## intermetallic Ta$_2$VRe$_2$ in I4/mmm, No. 139, (103) surface plane
r²SCAN results
surface energy: 3.43 J/m²